Simulation summary

| Compound | Space group | Case | Functional | Density of states within about 0.4 eV of the Fermi level [states/eV per atom] |
|---|---|---|---|---|
| Hf2STe3 | C2/m, no. 12 | - | HSE06+D3(BJ) | 0.104 |
| Y5Ir3 | Cc, no. 9 | neutral point defect Ir_Y (6-fold site), 32-atom host supercell | HSE | 0.485 |
| TiVW4N6 | Pm | C substituting for N (site 4 of 6), 1 in 12 | r2SCAN+rVV10 | 0.382 |
| V3CoNi2Si3 | P3m1, no. 156 | neutral point defect Si_Ni (next to 1 Si and 7 V), 36-atom host supercell | DFT-LDA | 0.758 |